DFT results

At the RPBE level, Si dangling-bond defect of the Si_2O≡Si type near the interface of SiO2 on Si(001) (1.2 Å into the Si from interface 1, total charge 0, reaction: Si-H + H2O → Si-OH + H2) (remark: one path at one site in one model; not checked against measurements) shows an E_a,fwd of 1.51 eV.

At the DFT (r2SCAN) level, an O vacancy near the interface of SiO2 on polar GaN surfaces (6.1 Å into the amorphous SiO2 from interface 1, the Ga face, (0001), of GaN against SiO2, total charge 0, reaction: Si-Si + H2O → Si-OH + H-Si) (remark: one path at one site in one model; may include a change elsewhere in the stack; not checked against measurements) shows an E_a,fwd of 0.95 eV, a reverse activation energy of 3.55 eV and a reaction energy, ΔE of -2.60 eV.

At the r2SCAN+rVV10 level, an O vacancy near the interface of HfO2/SiO2 on Si(001) (0.3 Å into the Si from interface 1, the upper (001) face of Si against SiO2, total charge 0, reaction: Si-Si + H2O → Si-OH + H-Si) (remark: one path at one site in one model; not checked against measurements) shows an E_a,fwd of 3.23 eV, a reverse activation energy of 1.61 eV and a reaction energy, ΔE of 1.62 eV.

According to DFT (r2SCAN), O vacancy near the amorphous Al2O3/amorphous InGa3Zn2O8 interface (1.2 Å into the amorphous Al2O3 from interface 1, total charge +1, reaction: H in the O vacancy → the vacancy + H on a nearby anion) (remark: one path at one site in one model; not checked against measurements) has an E_a,fwd of 1.34 eV, a reverse activation energy of 1.05 eV and a reaction energy, ΔE of 0.29 eV.

According to RPBE, a Si dangling bond (backed by two Si and one Ge, a centre of the Pb family) near the interface of SiO2 on Si0.75Ge0.25(001) with the in-plane lattice parameter of the Si0.75Ge0.25 fixed to that of Si (0.9 Å into the Si0.75Ge0.25 from interface 1, total charge 0, reaction: Si-H → H in one of that atom's back bonds) (remark: one path at one site in one model; the same calculation in HSE06 missed its lab check) has an E_a,fwd of 1.61 eV, a reverse activation energy of 0.03 eV and a reaction energy, ΔE of 1.58 eV.

According to hybrid DFT (HSE06), an O vacancy near the interface of m-HfO2(001) on a-SiO2 (0.5 Å into the monoclinic HfO2 from interface 2, total charge +1, reaction: H in the O vacancy → the vacancy + H on a nearby anion) (remark: one path at one site in one model; not checked against measurements) has an E_a,fwd of 2.49 eV, a reverse activation energy of 0.44 eV and a reaction energy, ΔE of 2.05 eV.

At the DFT (r2SCAN) level, a Si dangling bond (backed by three Si, a model of the Pb1 centre) near the interface of Si(001)/Si4O5N2 interface (1.0 Å into the Si from interface 2, total charge 0, reaction: Si-H + HF → Si-F + H2) (remark: one path at one site in one model; not checked against measurements) shows an E_a,fwd of 1.32 eV, a reverse activation energy of 1.83 eV and a reaction energy, ΔE of -0.50 eV.

At the HISS level, a carbon dangling bond back-bonded to three silicon atoms near the interface of SiO2 with the (11-20) face of 4H-SiC (0.8 Å into the 4H-SiC from interface 1, total charge 0, reaction: C• + H2 → C-H + H) (remark: one path at one site in one model; the same calculation in HSE06 missed its lab check) shows an E_a,fwd of 0.44 eV, a reverse activation energy of 0.57 eV and a reaction energy, ΔE of -0.13 eV.